With HSE06, we obtain for InScLa2O (space group No. 123) a ΔH_f of -1.5 eV per atom.